With r2SCAN+rVV10, we obtain for WF6 on an isolated monolayer of WS2 (coverage 0.72 per nm², intact) a minimum non-bonding separation of adsorbate W from surface S of 4.30 Å and a largest Δr(W–F) upon adsorption of 0.002 Å. With r2SCAN+rVV10, we obtain for WOCl4 on an isolated monolayer of MoS2 (coverage 0.72 per nm², intact) a minimum non-bonding separation of adsorbate W from surface S of 3.91 Å, a largest Δr(W–Cl) upon adsorption of 0.004 Å and a largest Δr(W–O) upon adsorption of -0.001 Å.